Within r²SCAN+rVV10, tetrakis(ethylmethylamido)hafnium adsorbed on a full inhibitor layer of aniline (bound by aniline + OH* → C6H6N* + H2O; 4.2 per nm²), less one molecule per cell, on amorphous HfO2 with 6.7 OH/nm² (1.19 nm² cell) (remark: crowded by its periodic images; one patch of a glass that a learned potential made) is found to have a nearest molecule-to-inhibitor H-H distance of 2.03 Å, a vertical distance of the precursor's Hf above the undisturbed layer's highest heavy atom of 1.1 Å and an adsorbate net charge from Bader analysis of -0.01 e.